Computed values

Formula & Space group & System & Functional & Result \\
\hline
WNiSrBaO$_6$ & F-43m & uniaxial strain ε = +1.6% along [001] & PBEsol+U & maximum local spin moment 1.717 μ_B \\
boron nitride & F-43m & uniaxial strain ε = -1.2% along [110] & non-SCC DFTB (tight binding) & E(ε) − E(0) 1.965 meV atom⁻¹; uniaxial normal stress (compression negative) -8.433 GPa \\